First-principles data

the insertion SiH2Cl2(g) + SiCl2(g) → SiH2ClSiCl3(g) was studied in transition-state theory with Eckart tunneling on ωB97M-V//ωB97X-D3(BJ) (remark: this method missed its lab check on rates; may be far slower at low pressure), where its log10 of the rate constant in cm³ molecule⁻¹ s⁻¹ (100 °C, high-pressure limit) equals -21.9, its log10 of the rate constant in cm³ molecule⁻¹ s⁻¹ (200 °C, high-pressure limit) equals -20.4, its log10 of the rate constant in cm³ molecule⁻¹ s⁻¹ (300 °C, high-pressure limit) equals -19.3 and its log10 of the rate constant in cm³ molecule⁻¹ s⁻¹ (400 °C, high-pressure limit) equals -18.6.

the gas-phase silylation TiCpCl3 + SiH4 → Ti(SiH3)CpCl2 + HCl was studied in transition-state theory with Eckart tunneling on ωB97M-V//ωB97X-D3(BJ) (remark: not checked against measurements), where its log10 of the rate constant in cm³ molecule⁻¹ s⁻¹ (100 °C, high-pressure limit) equals -40.6, its log10 of the rate constant in cm³ molecule⁻¹ s⁻¹ (200 °C, high-pressure limit) equals -34.9, its log10 of the rate constant in cm³ molecule⁻¹ s⁻¹ (300 °C, high-pressure limit) equals -31.2 and its log10 of the rate constant in cm³ molecule⁻¹ s⁻¹ (400 °C, high-pressure limit) equals -28.5.

Within transition-state theory with Eckart tunneling on PBE0-D3(BJ)//ωB97X-D3(BJ), the gas-phase abstraction Ru(cymene)(chd) + H → Ru(cyclo[C(CH(CH3)2)CHCHC(CH2)CHCH])(chd) + H2 (chd: 1,3-cyclohexadiene, cymene: p-cymene) (remark: not checked against measurements) is found to have a log10 of the rate constant in cm³ molecule⁻¹ s⁻¹ (100 °C, high-pressure limit) of -12.3, a log10 of the rate constant in cm³ molecule⁻¹ s⁻¹ (200 °C, high-pressure limit) of -12.1, a log10 of the rate constant in cm³ molecule⁻¹ s⁻¹ (300 °C, high-pressure limit) of -11.8 and a log10 of the rate constant in cm³ molecule⁻¹ s⁻¹ (400 °C, high-pressure limit) of -11.7.

the protonolysis channel of the gas-phase MoCl5 + (CH3)3CNH2 reaction leading to Mo((CH3)3CNH)Cl4 + HCl was studied in transition-state theory with Eckart tunneling on r²SCAN-D4//ωB97X-D3(BJ) (remark: the same calculation in ωB97M-V missed its lab check on rates), where its log10 of the rate constant in cm³ molecule⁻¹ s⁻¹ (100 °C, high-pressure limit) equals -17.0, its log10 of the rate constant in cm³ molecule⁻¹ s⁻¹ (200 °C, high-pressure limit) equals -16.7, its log10 of the rate constant in cm³ molecule⁻¹ s⁻¹ (300 °C, high-pressure limit) equals -16.5 and its log10 of the rate constant in cm³ molecule⁻¹ s⁻¹ (400 °C, high-pressure limit) equals -16.3.

Within transition-state theory with Eckart tunneling on PW6B95-D3(BJ)//ωB97X-D3(BJ), the gas-phase oxidative addition Ru(acac)2(CO) + HCl → RuH(acac)2Cl(CO) (acac: acetylacetonate) (remark: the same calculation in ωB97M-V missed its lab check on rates; may be far slower at low pressure) is found to have a log10 of the rate constant in cm³ molecule⁻¹ s⁻¹ (100 °C, high-pressure limit) of -22.0, a log10 of the rate constant in cm³ molecule⁻¹ s⁻¹ (200 °C, high-pressure limit) of -20.2, a log10 of the rate constant in cm³ molecule⁻¹ s⁻¹ (300 °C, high-pressure limit) of -19.0 and a log10 of the rate constant in cm³ molecule⁻¹ s⁻¹ (400 °C, high-pressure limit) of -18.1.

Within transition-state theory with Eckart tunneling on r²SCAN-D4//ωB97X-D3(BJ), the gas-phase reaction RuCp2 + Si(OH)4 → Ru(OSi(OH)3)Cp + CpH (second reactant: a molecular model of a silanol, in a model with no Si-H; surface modeled: silica) (remark: not checked against measurements) is found to have a log10 of the rate constant in cm³ molecule⁻¹ s⁻¹ (100 °C, high-pressure limit) of -38.8, a log10 of the rate constant in cm³ molecule⁻¹ s⁻¹ (200 °C, high-pressure limit) of -32.5, a log10 of the rate constant in cm³ molecule⁻¹ s⁻¹ (300 °C, high-pressure limit) of -29.0 and a log10 of the rate constant in cm³ molecule⁻¹ s⁻¹ (400 °C, high-pressure limit) of -26.8.

the reaction of SiHCl3 with HI to form SiHCl2I and HCl in the gas phase was studied in transition-state theory with Eckart tunneling on ωB97M-V//ωB97X-D3(BJ) (remark: this method missed its lab check on rates), where its log10 of the rate constant in cm³ molecule⁻¹ s⁻¹ (100 °C, high-pressure limit) equals -36.9, its log10 of the rate constant in cm³ molecule⁻¹ s⁻¹ (200 °C, high-pressure limit) equals -31.8, its log10 of the rate constant in cm³ molecule⁻¹ s⁻¹ (300 °C, high-pressure limit) equals -28.4 and its log10 of the rate constant in cm³ molecule⁻¹ s⁻¹ (400 °C, high-pressure limit) equals -26.0.

gas-phase ligand exchange between SiHCl3 and AlCl3 to form SiCl4 and AlHCl2 was studied in transition-state theory with Eckart tunneling on r²SCAN-D4//ωB97X-D3(BJ) (remark: not checked against measurements), where its log10 of the rate constant in cm³ molecule⁻¹ s⁻¹ (100 °C, high-pressure limit) equals -25.8, its log10 of the rate constant in cm³ molecule⁻¹ s⁻¹ (200 °C, high-pressure limit) equals -23.5, its log10 of the rate constant in cm³ molecule⁻¹ s⁻¹ (300 °C, high-pressure limit) equals -22.0 and its log10 of the rate constant in cm³ molecule⁻¹ s⁻¹ (400 °C, high-pressure limit) equals -20.9.

the gas-phase silylation MoO2F2 + SiH4 → MoO2(SiH3)F + HF was studied in transition-state theory with Eckart tunneling on CCSD(T)//ωB97X-D3(BJ) (remark: not checked against measurements; its basis overbinds saddles with such heavy atoms, so the barrier is probably too low), where its log10 of the rate constant in cm³ molecule⁻¹ s⁻¹ (100 °C, high-pressure limit) equals -35.5, its log10 of the rate constant in cm³ molecule⁻¹ s⁻¹ (200 °C, high-pressure limit) equals -30.6, its log10 of the rate constant in cm³ molecule⁻¹ s⁻¹ (300 °C, high-pressure limit) equals -27.4 and its log10 of the rate constant in cm³ molecule⁻¹ s⁻¹ (400 °C, high-pressure limit) equals -25.1.

the gas-phase reaction of PtCl2(CO)2 with CH4 giving the oxidative-addition product PtH(CH3)Cl2(CO)2 was studied in transition-state theory with Eckart tunneling on CCSD(T)//ωB97X-D3(BJ) (remark: the same calculation in ωB97M-V missed its lab check on rates; may be far slower at low pressure; its basis overbinds saddles with such heavy atoms, so the barrier is probably too low), where its log10 of the rate constant in cm³ molecule⁻¹ s⁻¹ (100 °C, high-pressure limit) equals -42.1, its log10 of the rate constant in cm³ molecule⁻¹ s⁻¹ (200 °C, high-pressure limit) equals -35.8, its log10 of the rate constant in cm³ molecule⁻¹ s⁻¹ (300 °C, high-pressure limit) equals -31.7 and its log10 of the rate constant in cm³ molecule⁻¹ s⁻¹ (400 °C, high-pressure limit) equals -28.7.

Within transition-state theory with Eckart tunneling on PW6B95-D3(BJ)//ωB97X-D3(BJ), the reaction of RhH(CO)4 with HI to form RhI(CO)4 and H2 in the gas phase (remark: the same calculation in ωB97M-V missed its lab check on rates) is found to have a log10 of the rate constant in cm³ molecule⁻¹ s⁻¹ (100 °C, high-pressure limit) of -27.1, a log10 of the rate constant in cm³ molecule⁻¹ s⁻¹ (200 °C, high-pressure limit) of -24.1, a log10 of the rate constant in cm³ molecule⁻¹ s⁻¹ (300 °C, high-pressure limit) of -22.0 and a log10 of the rate constant in cm³ molecule⁻¹ s⁻¹ (400 °C, high-pressure limit) of -20.6.

Within transition-state theory with Eckart tunneling on PBE0-D3(BJ)//ωB97X-D3(BJ), the gas-phase abstraction Ru(EtCp)(dmpd) + OH → Ru(cyclo[C(CH2CH2)CHCHCHCH])(dmpd) + H2O (dmpd: 2,4-dimethylpentadienyl) (remark: not checked against measurements; overstated, as the saddle lies below the reactants; the pair may be trapped as a complex) is found to have a log10 of the rate constant in cm³ molecule⁻¹ s⁻¹ (100 °C, high-pressure limit) of -9.9, a log10 of the rate constant in cm³ molecule⁻¹ s⁻¹ (200 °C, high-pressure limit) of -10.6, a log10 of the rate constant in cm³ molecule⁻¹ s⁻¹ (300 °C, high-pressure limit) of -11.1 and a log10 of the rate constant in cm³ molecule⁻¹ s⁻¹ (400 °C, high-pressure limit) of -11.4.

Within transition-state theory with Eckart tunneling on PBE0-D3(BJ)//ωB97X-D3(BJ), the gas-phase protolysis AlH(CH3)2 + H2O2 → Al(CH3)2(OOH) + H2 (remark: the same calculation in ωB97M-V missed its lab check on rates; overstated, as the saddle lies below the reactants) is found to have a log10 of the rate constant in cm³ molecule⁻¹ s⁻¹ (100 °C, high-pressure limit) of -10.6, a log10 of the rate constant in cm³ molecule⁻¹ s⁻¹ (200 °C, high-pressure limit) of -11.3, a log10 of the rate constant in cm³ molecule⁻¹ s⁻¹ (300 °C, high-pressure limit) of -11.7 and a log10 of the rate constant in cm³ molecule⁻¹ s⁻¹ (400 °C, high-pressure limit) of -12.0.

Within transition-state theory with Eckart tunneling on CCSD(T)//ωB97X-D3(BJ) (ωB97X-V for some structures), the reaction WOCl4(g) + SiH4(g) → WO(SiH3)Cl3(g) + HCl(g) (remark: not checked against measurements; its basis overbinds saddles with such heavy atoms, so the barrier is probably too low) is found to have a log10 of the rate constant in cm³ molecule⁻¹ s⁻¹ (100 °C, high-pressure limit) of -31.3, a log10 of the rate constant in cm³ molecule⁻¹ s⁻¹ (200 °C, high-pressure limit) of -27.4, a log10 of the rate constant in cm³ molecule⁻¹ s⁻¹ (300 °C, high-pressure limit) of -24.8 and a log10 of the rate constant in cm³ molecule⁻¹ s⁻¹ (400 °C, high-pressure limit) of -22.9.

the reaction of AlF3 with HCOOH to form Al(HCOO)F2 and HF in the gas phase was studied in transition-state theory with Eckart tunneling on CCSD(T)//ωB97X-D3(BJ) (remark: the same calculation in ωB97M-V missed its lab check on rates; overstated, as the saddle lies below the reactants; the pair may be trapped as a complex), where its log10 of the rate constant in cm³ molecule⁻¹ s⁻¹ (100 °C, high-pressure limit) equals -9.4, its log10 of the rate constant in cm³ molecule⁻¹ s⁻¹ (200 °C, high-pressure limit) equals -9.7, its log10 of the rate constant in cm³ molecule⁻¹ s⁻¹ (300 °C, high-pressure limit) equals -10.2 and its log10 of the rate constant in cm³ molecule⁻¹ s⁻¹ (400 °C, high-pressure limit) equals -10.7.

Within transition-state theory with Eckart tunneling on r²SCAN-D4//ωB97X-D3(BJ), the gas-phase abstraction Ru(cymene)(tmm) + OH → Ru(cyclo[C(CH(CH3)2)CHCHC(CH2)CHCH])(tmm) + H2O (cymene: p-cymene, tmm: trimethylenemethane) (remark: not checked against measurements; overstated, as the saddle lies below the reactants) is found to have a log10 of the rate constant in cm³ molecule⁻¹ s⁻¹ (100 °C, high-pressure limit) of -9.3, a log10 of the rate constant in cm³ molecule⁻¹ s⁻¹ (200 °C, high-pressure limit) of -9.2, a log10 of the rate constant in cm³ molecule⁻¹ s⁻¹ (300 °C, high-pressure limit) of -9.2 and a log10 of the rate constant in cm³ molecule⁻¹ s⁻¹ (400 °C, high-pressure limit) of -9.3.

the gas-phase silylation SiHCl3 + SiHCl3 → Si2Cl6 + H2 was studied in transition-state theory with Eckart tunneling on PBE0-D3(BJ)//ωB97X-D3(BJ) (remark: not checked against measurements), where its log10 of the rate constant in cm³ molecule⁻¹ s⁻¹ (100 °C, high-pressure limit) equals -51.5, its log10 of the rate constant in cm³ molecule⁻¹ s⁻¹ (200 °C, high-pressure limit) equals -43.8, its log10 of the rate constant in cm³ molecule⁻¹ s⁻¹ (300 °C, high-pressure limit) equals -38.8 and its log10 of the rate constant in cm³ molecule⁻¹ s⁻¹ (400 °C, high-pressure limit) equals -35.2.

the protonolysis channel of the gas-phase TiF4 + (CH3)2NNH2 reaction leading to Ti(CH3N(CH3)NH)F3 + HF was studied in transition-state theory with Eckart tunneling on r²SCAN-D4//ωB97X-D3(BJ) (remark: the same calculation in ωB97M-V missed its lab check on rates), where its log10 of the rate constant in cm³ molecule⁻¹ s⁻¹ (100 °C, high-pressure limit) equals -17.4, its log10 of the rate constant in cm³ molecule⁻¹ s⁻¹ (200 °C, high-pressure limit) equals -16.9, its log10 of the rate constant in cm³ molecule⁻¹ s⁻¹ (300 °C, high-pressure limit) equals -16.4 and its log10 of the rate constant in cm³ molecule⁻¹ s⁻¹ (400 °C, high-pressure limit) equals -16.1.

the gas-phase reaction of PtCl2(CO)2 with CH3OH giving the oxidative-addition product PtH(CH3O)Cl2(CO)2 was studied in transition-state theory with Eckart tunneling on CCSD(T)//ωB97X-D3(BJ) (remark: the same calculation in ωB97M-V missed its lab check on rates; may be far slower at low pressure; its basis overbinds saddles with such heavy atoms, so the barrier is probably too low), where its log10 of the rate constant in cm³ molecule⁻¹ s⁻¹ (100 °C, high-pressure limit) equals -49.3, its log10 of the rate constant in cm³ molecule⁻¹ s⁻¹ (200 °C, high-pressure limit) equals -42.0, its log10 of the rate constant in cm³ molecule⁻¹ s⁻¹ (300 °C, high-pressure limit) equals -37.2 and its log10 of the rate constant in cm³ molecule⁻¹ s⁻¹ (400 °C, high-pressure limit) equals -33.8.

Within transition-state theory with Eckart tunneling on CCSD(T)//ωB97X-D3(BJ), the gas-phase abstraction CoCl2 + CH3 → CoCl + CH3Cl (remark: not checked against measurements; part of the path wasn't followed, so the barrier may be higher; its basis overbinds saddles with such heavy atoms, so the barrier is probably too low) is found to have a log10 of the rate constant in cm³ molecule⁻¹ s⁻¹ (100 °C, high-pressure limit) of -19.5, a log10 of the rate constant in cm³ molecule⁻¹ s⁻¹ (200 °C, high-pressure limit) of -17.3, a log10 of the rate constant in cm³ molecule⁻¹ s⁻¹ (300 °C, high-pressure limit) of -15.9 and a log10 of the rate constant in cm³ molecule⁻¹ s⁻¹ (400 °C, high-pressure limit) of -15.0.

Within transition-state theory with Eckart tunneling on CCSD(T)//ωB97X-D3(BJ), the gas-phase ligand exchange MoCl4 + Si2H6 → MoHCl3 + SiH3SiH2Cl (remark: not checked against measurements; its basis overbinds saddles with such heavy atoms, so the barrier is probably too low) is found to have a log10 of the rate constant in cm³ molecule⁻¹ s⁻¹ (100 °C, high-pressure limit) of -27.3, a log10 of the rate constant in cm³ molecule⁻¹ s⁻¹ (200 °C, high-pressure limit) of -24.4, a log10 of the rate constant in cm³ molecule⁻¹ s⁻¹ (300 °C, high-pressure limit) of -22.6 and a log10 of the rate constant in cm³ molecule⁻¹ s⁻¹ (400 °C, high-pressure limit) of -21.2.

Within transition-state theory with Eckart tunneling on ωB97M-V//ωB97X-D3(BJ), gas-phase ligand exchange between SiHCl3 and SiH3N(CH3)2 to form SiHCl2N(CH3)2 and SiH3Cl (remark: not checked against measurements; part of the path wasn't followed, so the barrier may be higher) is found to have a log10 of the rate constant in cm³ molecule⁻¹ s⁻¹ (100 °C, high-pressure limit) of -23.1, a log10 of the rate constant in cm³ molecule⁻¹ s⁻¹ (200 °C, high-pressure limit) of -21.6, a log10 of the rate constant in cm³ molecule⁻¹ s⁻¹ (300 °C, high-pressure limit) of -20.6 and a log10 of the rate constant in cm³ molecule⁻¹ s⁻¹ (400 °C, high-pressure limit) of -19.8.

Within transition-state theory with Eckart tunneling on PW6B95-D3(BJ)//ωB97X-D3(BJ), the gas-phase reaction Hf(CH3O)3Cp + HOSiH2OSiH2OH → Hf(OSiH2OSiH2OH)(CH3O)3 + CpH (second reactant: a molecular model of a pair of neighbouring silanols; surface modeled: silica) (remark: not checked against measurements; a proton relay through the neighboring OH wasn't searched, and can be far lower; another of the model's groups binds in the highest saddle, which may lie too low) is found to have a log10 of the rate constant in cm³ molecule⁻¹ s⁻¹ (100 °C, high-pressure limit) of -17.2, a log10 of the rate constant in cm³ molecule⁻¹ s⁻¹ (200 °C, high-pressure limit) of -17.2, a log10 of the rate constant in cm³ molecule⁻¹ s⁻¹ (300 °C, high-pressure limit) of -17.1 and a log10 of the rate constant in cm³ molecule⁻¹ s⁻¹ (400 °C, high-pressure limit) of -17.1.

the formation of MoCl3 and SiH3Cl from MoCl4 and SiH3 via gas-phase abstraction was studied in transition-state theory with Eckart tunneling on ωB97M-V//ωB97X-D3(BJ) (remark: not checked against measurements; in ωB97M-V at 300 °C it's limited by collisions, so only an upper bound; overstated, as the saddle lies below the reactants), where its log10 of the rate constant in cm³ molecule⁻¹ s⁻¹ (100 °C, high-pressure limit) equals -9.4, its log10 of the rate constant in cm³ molecule⁻¹ s⁻¹ (200 °C, high-pressure limit) equals -9.4, its log10 of the rate constant in cm³ molecule⁻¹ s⁻¹ (300 °C, high-pressure limit) equals -9.6 and its log10 of the rate constant in cm³ molecule⁻¹ s⁻¹ (400 °C, high-pressure limit) equals -10.0.

the gas-phase reaction WCl5 + SiH3NHSiH3 → W(N(SiH3)2)Cl4 + HCl (second reactant: a molecular model of an imide bridge; surface modeled: silicon nitride) was studied in transition-state theory with Eckart tunneling on r²SCAN-D4//ωB97X-D3(BJ) (ωB97X-V for some structures) (remark: not checked against measurements; strong spin-orbit coupling is left out), where its log10 of the rate constant in cm³ molecule⁻¹ s⁻¹ (100 °C, high-pressure limit) equals -19.1, its log10 of the rate constant in cm³ molecule⁻¹ s⁻¹ (200 °C, high-pressure limit) equals -18.4, its log10 of the rate constant in cm³ molecule⁻¹ s⁻¹ (300 °C, high-pressure limit) equals -17.8 and its log10 of the rate constant in cm³ molecule⁻¹ s⁻¹ (400 °C, high-pressure limit) equals -17.3.

Within transition-state theory with Eckart tunneling on CCSD(T)//ωB97X-D3(BJ), the formation of SnCl and HCl from SnCl2 and a free H atom via gas-phase abstraction (remark: this method's rates of abstraction were about tenfold off measurements; overstated, as the saddle lies below the reactants; its basis overbinds saddles with such heavy atoms, so the barrier is probably too low) is found to have a log10 of the rate constant in cm³ molecule⁻¹ s⁻¹ (100 °C, high-pressure limit) of -10.0, a log10 of the rate constant in cm³ molecule⁻¹ s⁻¹ (200 °C, high-pressure limit) of -10.1, a log10 of the rate constant in cm³ molecule⁻¹ s⁻¹ (300 °C, high-pressure limit) of -10.1 and a log10 of the rate constant in cm³ molecule⁻¹ s⁻¹ (400 °C, high-pressure limit) of -10.2.

the gas-phase reaction MoO2Br2 + SiF(OSiH3)3 → MoO2BrF + SiBr(OSiH3)3 (second reactant: a molecular model of a fluoride; surface modeled: silica) was studied in transition-state theory with Eckart tunneling on PW6B95-D3(BJ)//ωB97X-D3(BJ) (remark: not checked against measurements), where its log10 of the rate constant in cm³ molecule⁻¹ s⁻¹ (100 °C, high-pressure limit) equals -31.5, its log10 of the rate constant in cm³ molecule⁻¹ s⁻¹ (200 °C, high-pressure limit) equals -28.4, its log10 of the rate constant in cm³ molecule⁻¹ s⁻¹ (300 °C, high-pressure limit) equals -26.3 and its log10 of the rate constant in cm³ molecule⁻¹ s⁻¹ (400 °C, high-pressure limit) equals -24.8.

Within transition-state theory with Eckart tunneling on r²SCAN-D4//ωB97X-D3(BJ), the gas-phase oxygen transfer Ir(C2H4)Cp + N2O → IrO(C2H4)Cp + N2 (remark: the same calculation in ωB97M-V missed its lab check on rates; spin-contaminated) is found to have a log10 of the rate constant in cm³ molecule⁻¹ s⁻¹ (100 °C, high-pressure limit) of -14.9, a log10 of the rate constant in cm³ molecule⁻¹ s⁻¹ (200 °C, high-pressure limit) of -14.7, a log10 of the rate constant in cm³ molecule⁻¹ s⁻¹ (300 °C, high-pressure limit) of -14.5 and a log10 of the rate constant in cm³ molecule⁻¹ s⁻¹ (400 °C, high-pressure limit) of -14.3.

the reaction of SiH3CH3 with HCl to form SiH3Cl and CH4 in the gas phase was studied in transition-state theory with Eckart tunneling on r²SCAN-D4//ωB97X-D3(BJ) (remark: the same calculation in ωB97M-V missed its lab check on rates), where its log10 of the rate constant in cm³ molecule⁻¹ s⁻¹ (100 °C, high-pressure limit) equals -34.2, its log10 of the rate constant in cm³ molecule⁻¹ s⁻¹ (200 °C, high-pressure limit) equals -29.6, its log10 of the rate constant in cm³ molecule⁻¹ s⁻¹ (300 °C, high-pressure limit) equals -26.7 and its log10 of the rate constant in cm³ molecule⁻¹ s⁻¹ (400 °C, high-pressure limit) equals -24.5.

Within transition-state theory with Eckart tunneling on PW6B95-D3(BJ)//ωB97X-D3(BJ), the gas-phase reaction HfCp2Cl2 + cyclo[NHSiH2NHSiH2] → Hf(NHSiH2NHSiH2Cl)Cp2Cl (second reactant: a molecular model of a silazane ring of two Si; surface modeled: silicon nitride) (remark: not checked against measurements; a structure keeps a stray imaginary mode) is found to have a log10 of the rate constant in cm³ molecule⁻¹ s⁻¹ (100 °C, high-pressure limit) of -17.7, a log10 of the rate constant in cm³ molecule⁻¹ s⁻¹ (200 °C, high-pressure limit) of -17.5, a log10 of the rate constant in cm³ molecule⁻¹ s⁻¹ (300 °C, high-pressure limit) of -17.3 and a log10 of the rate constant in cm³ molecule⁻¹ s⁻¹ (400 °C, high-pressure limit) of -17.2.

Within transition-state theory with Eckart tunneling on r²SCAN-D4//ωB97X-D3(BJ), the formation of NiCl and HCl from NiCl2 and a free H atom via gas-phase abstraction (remark: not checked against measurements; in ωB97M-V at 300 °C it's limited by collisions, so only an upper bound; overstated, as the saddle lies below the reactants) is found to have a log10 of the rate constant in cm³ molecule⁻¹ s⁻¹ (100 °C, high-pressure limit) of -8.7, a log10 of the rate constant in cm³ molecule⁻¹ s⁻¹ (200 °C, high-pressure limit) of -8.6, a log10 of the rate constant in cm³ molecule⁻¹ s⁻¹ (300 °C, high-pressure limit) of -8.6 and a log10 of the rate constant in cm³ molecule⁻¹ s⁻¹ (400 °C, high-pressure limit) of -8.5.

Within transition-state theory with Eckart tunneling on CCSD(T)//ωB97X-D3(BJ), the formation of RuCl(CO)3 and HCl from RuCl2(CO)3 and a free H atom via gas-phase abstraction (remark: not checked against measurements; in ωB97M-V at 300 °C it's limited by collisions, so only an upper bound; overstated, as the saddle lies below the reactants; its basis overbinds saddles with such heavy atoms, so the barrier is probably too low) is found to have a log10 of the rate constant in cm³ molecule⁻¹ s⁻¹ (100 °C, high-pressure limit) of -8.7, a log10 of the rate constant in cm³ molecule⁻¹ s⁻¹ (200 °C, high-pressure limit) of -8.6, a log10 of the rate constant in cm³ molecule⁻¹ s⁻¹ (300 °C, high-pressure limit) of -8.6 and a log10 of the rate constant in cm³ molecule⁻¹ s⁻¹ (400 °C, high-pressure limit) of -8.5.